ordered CdBr₁.₅I₀.₅ [P-6m2] by SevenNet-0 (machine-learned potential) -> ΔEf -0.8 eV per atom
Y2Ge2Te5 [P-3m1] by rev-vdW-DF2 -> ΔEf -0.8 eV per atom
Ag2BaSnS4 [C2/m] by SCAN (remark: doubtful: it includes the strain energy of another functional's geometry) -> ΔEf -0.7 eV per atom
NbWMo₂Te₈ [P-6m2] by rVV10 -> ΔEf -0.2 eV per atom
Mo6Mn6P7 [P-6] by PBE -> ΔEf -0.5 eV per atom
In₂GeSiO₇ [Cm] by SevenNet-l3i5 (machine-learned potential) -> ΔEf -1.9 eV per atom
Sb₄SSe₃I₄ [Pm] by PET-MAD-S 1.6+D3(BJ) (machine-learned potential) -> ΔEf -0.5 eV per atom
Sc₄PtZn [C2/m] by PBE+rVV10L (remark: doubtful: it includes the strain energy of another functional's geometry) -> ΔEf -0.5 eV per atom
ordered In₁.₅Al₀.₅O₃ [Cm] by MACE-MPA-0 (machine-learned potential) -> ΔEf -1.9 eV per atom
VMoGe₂Si₂ [F222] by r2SCAN -> ΔEf -0.2 eV per atom
ordered PtPdGe₀.₅Si₁.₅ [Pm] by rev-vdW-DF2 (remark: doubtful: it includes the strain energy of another functional's geometry) -> ΔEf -0.5 eV per atom
niobium pentoxide [P2/m] by PBE+D2 (remark: doubtful: it includes the strain energy of another functional's geometry) -> ΔEf -2.6 eV per atom; vs experiment: formation enthalpy = -454 kcal/mol (high-temperature form, 298 K)
In₄Al₂N₄AsP [Cm] by PET-MAD-S 1.6+D3(BJ) (machine-learned potential) -> ΔEf -0.4 eV per atom
IrCoNi₂Si₄ [Pm] by r2SCAN (remark: doubtful: it includes the strain energy of another functional's geometry) -> ΔEf -0.5 eV per atom
Na2H2PCl [Pm] by PBE -> ΔEf -0.6 eV per atom
Au₄In₇Sb [R3m] by PBE -> ΔEf -0.2 eV per atom
AuBiSn₂ [P-3m1] by r2SCAN (remark: doubtful: it includes the strain energy of another functional's geometry) -> ΔEf 0.0 eV per atom
Ga2Sb2PAs3 [Cm] by PBEsol -> ΔEf -0.1 eV per atom
PbNbAsO₆ [P312] by SCAN -> ΔEf -1.9 eV per atom
Al₃Se₂S [Cm] by PBE+D3(BJ) -> ΔEf -0.7 eV per atom
WVS₂Se₂ [P3m1] by LDA (remark: doubtful: it includes the strain energy of another functional's geometry) -> ΔEf -0.8 eV per atom
HgZnS2 [P3m1] by PBEsol -> ΔEf -0.5 eV per atom
Pd₃Te [Fm-3m] by PET-OMat-S (machine-learned potential) -> ΔEf -0.2 eV per atom
Au₃Ag₄In₅ [P3m1] by optB88-vdW (remark: doubtful: it includes the strain energy of another functional's geometry) -> ΔEf 0.1 eV per atom
BaPI [Cc] by PBE -> ΔEf -0.8 eV per atom
In2Ga2NSb3 [R3m] by PBE -> ΔEf 0.2 eV per atom
ZrVSi2 [Pmc21] by PET-MAD-S 1.6 (machine-learned potential) -> ΔEf -0.6 eV per atom
Li₄PdCdAl₂ [R3m] by PET-OMAD-S (machine-learned potential) -> ΔEf -0.4 eV per atom
MoNbTe₄ [P-6m2] by rVV10 -> ΔEf -0.3 eV per atom
titanium dioxide [I4/m] by PBE (remark: doubtful: it includes the strain energy of another functional's geometry) -> ΔEf -3.0 eV per atom; vs experiment: TiO2 (phase not stated): formation enthalpy = -944.7 kJ/mol (298 K)
ordered W₀.₅Mo₀.₅N [P3m1] by r2SCAN -> ΔEf -0.4 eV per atom
HfTi₃C₃N [R3m] by LAK (remark: doubtful: it includes the strain energy of another functional's geometry) -> ΔEf -1.2 eV per atom